Calculated properties

At the DFT-r2SCAN level, wurtzite Al$_{0.75}$Sc$_{0.25}$N co-doped with Ca (4.17% of cation sites) and Si (4.17% of cation sites) (fully relaxed, single Al$_{32}$Sc$_{12}$Si$_{2}$Ca$_{2}$N$_{48}$ SQS, single domain) (remark: the same calculation in r2SCAN+rVV10 missed its lab check) shows a piezoelectric charge coefficient (d33) of 13.8 pm/V, a piezoelectric charge coefficient (d31) of -5.2 pm/V, a piezoelectric charge coefficient (d15) of -3.0 pm/V and a clamped-film piezoelectric coefficient d33,f along c of 8.56 pm/V.
At the ωB97X-D3(BJ) level, the transition state of the gas-phase ligand exchange Ni(EtCp)2 + AlH3 → NiH(EtCp) + AlH2(EtCp) (step 1 of 2 on the triplet surface) shows an imaginary frequency magnitude of 182 1/cm, a Hirshfeld group charge Q of the atoms originating from the first reactant of 0.27 e and a sum of atomic spin populations over the first reactant of 1.98.
At the PBE0-D3(BJ) level, the gas-phase reaction BH2Et → BH + C2H6 (remark: not checked against measurements) shows an enthalpy of reaction at 298 K of 374.1 kJ mol⁻¹ and a reaction entropy ΔS$_{r}$ (298 K, 1 bar) of 118 J/(mol K).
According to B2GP-PLYP-D3(BJ)//ωB97X-D3(BJ), the gas-phase dissociative electron attachment e⁻ + Mo(iPrCp)H → Mo(iPrCp)⁻ + H (remark: not checked against measurements; a ground state's spin is unsure) has a thermodynamic threshold (T = 0 K) of 2.30 eV.
At the r2SCAN+rVV10 level, the band of the rock of CH3 bonded to C (mixed with the twist of CH2 bonded to C and S; C-C stretch of CH3 bonded to C; the higher in wavenumber of 2 such; 2 modes per cell) at the reacting site after the step OH* + EtSH → SEt* + H2O on ($\bar{1}$11) facet of monoclinic HfO$_{2}$ hydroxylated to 2.3 terminal and 2.3 bridging OH sites per nm² (supercell cross-section 1.3 nm²) (remark: such values missed their lab check in r2SCAN+rVV10; the product may have lower forms) shows a harmonic wavenumber of the lowest mode in the band of 1044 1/cm and a position of the band's highest-lying mode in the harmonic approximation of 1064 1/cm.
At the r2SCAN + T-matrix and Boltzmann transport level, the Li$_\text{C}$ defect in 4H-SiC (4H phase, Li displaced from the quasi-cubic C site into an interstitial-vacancy-like geometry, +3 charge state, 1×10²⁰ defects per cm³, without phonon-electron scattering, isotropic average) (remark: this method missed its lab check on dopants that give free carriers; the defect's scattering is probably a little low) shows a κ$_{lat}$ at 300 K with the defect modeled as a pure force-constant perturbation of 166 W/(m K).
According to ωB97X-D3(BJ), the gas-phase reaction RuO4 + Si(OH)2(OSiH3)2 → RuO3(OSi(OH)(OSiH3)2)(OH) (second reactant: a molecular model of a geminal silanol; surface modeled: silica) (remark: a species has a lower, rearranged form) has a ΔS of reaction at 1 bar and 298 K of -168.2 J/(mol K) and a ΔZPE_rxn of 6.7 kJ mol⁻¹.
According to r2SCAN+rVV10//rev-vdW-DF2, the elementary step Al(N(CH$_{3}$)$_{2}$)Br$_{2}$* → N(CH$_{3}$)$_{2}$* + AlBr$_{2}$* on Al$_{3}$Ti(110) with Al termination (remark: the same calculation in rev-vdW-DF2 missed its lab check) has a barrier height from the adsorbed reactant to the transition state of 0.97 eV and an E$_{TS}$ − E(gas-phase reactant) of -1.71 eV.
According to r2SCAN+rVV10//rev-vdW-DF2, the reaction Mo((CH3)3CN)2Cl2(g) + 3/5 N2O(g) → Mo(s) + 8/5 CH3C(CH3)NH(g) + 8/5 CH3CN(g) + 3/10 O2(g) + 2 HCl(g) (remark: this method missed its lab check, putting depositions too far uphill) has an E$_{elec}$(products) − E$_{elec}$(reactants) of 4.11 eV, a free energy change of the reaction at 200 °C, 1 bar of each gas of 0.74 eV, a free energy change of the reaction at 300 °C, 1 bar of each gas of 0.12 eV and a free energy change of the reaction at 400 °C, 1 bar of each gas of -0.49 eV.
At the r2SCAN+rVV10 level, the reaction GeH3SiH3(g) → GeH2SiH3* + H* (dissociative adsorption) at the two atoms of one dimer (bare Si and bare Si) on (001)-oriented silicon with a clean 2×1 surface (slab area 2.36 nm² per cell) shows a newly formed Ge–Si bond distance in the final state of 2.38 angstrom and a newly formed H–Si bond distance in the final state of 1.49 angstrom.
At the rev-vdW-DF2 level, P on As's site in free-standing monolayer arsenene (buckled honeycomb) shows a charge state with the lowest formation energy at midgap E$_{F}$ of 0.00 e.
At the DFT-r2SCAN level, the As$_\text{O}$ defect in wurtzite BeO (#186) shows a nearest-neighbour As–Be distance, charge state +1 of 2.02 angstrom, an As displacement from the ideal lattice site, charge state +1 of 0.07 angstrom, a nearest-neighbour As–Be distance, charge state 0 of 1.97 angstrom, an As displacement from the ideal lattice site, charge state 0 of 0.08 angstrom, a nearest-neighbour As–Be distance, charge state -1 of 1.95 angstrom and an As displacement from the ideal lattice site, charge state -1 of 0.01 angstrom.
According to transition-state theory on r2SCAN+rVV10, HCOOH adsorbed on methylated amorphous SiO$_{2}$ with 2.8 Si-CH$_{3}$/nm² and 1.4 OH/nm² (model of SiOCH) (1.45 nm² surface unit cell, gas-phase pressure of 10 Pa) (remark: not checked against measurements; one patch of a glass that a learned potential made; the slab may have a lower form) has a lg θ$_{eq}$ for molecular adsorption at 250 °C, with no reactions considered of -5.5.
According to DFT-r2SCAN, an O atom (bonded to 1 In, 1 Ga and 1 Zn at 1.82 to 2.13 Å) in amorphous InGaZnO$_{4}$ with a low mass density of 4.75 g cm⁻³ (quenched, defect-free, sample ID 7) (remark: such values missed their lab check; a learned potential made the glass) has an electric quadrupole coupling constant C_Q of the O-17 nucleus of 5.14 MHz and a quadrupole asymmetry parameter η of 0.35.
At the RPBE//rev-vdW-DF2 level, CH$_{3}$OH adsorbed on the Ru(0001) surface with 1.9 preadsorbed Cp ligands per nm² (cell cross-section 1.59 nm^2) (remark: the same calculation in rev-vdW-DF2 missed its lab check on clean surfaces) shows a ΔE$_{ads}$ (negative for stable adsorption) of 0.24 eV.
According to transition-state theory on optB88-vdW//r2SCAN+rVV10, the reaction HfCp2Cl2 → Hf(C5H5)2Cl* + Cl* (HfCp2Cl2 = dichlorobis(cyclopentadienyl)hafnium) at a full inhibitor layer of acetylacetone (enol) (bound by Hacac → C5H7O2* + ½ H2; 2.7 per nm²), less one molecule per cell, on pristine Cu(111) (1.48 nm² surface unit cell, gas-phase pressure of 10 Pa) (remark: not checked against measurements; a lower path may exist; the inhibitors move aside, over an unknown barrier; the product can fall back, so it assumes a further step that takes 1 s; with estimated vibrations) has a lg(r$_{net}$ / s⁻¹) per site, competing pathways excluded, T = 150 °C of -9.5, a lg(r$_{net}$ / s⁻¹) per site, competing pathways excluded, T = 250 °C of -10.2 and a lg(r$_{net}$ / s⁻¹) per site, competing pathways excluded, T = 350 °C of -10.7.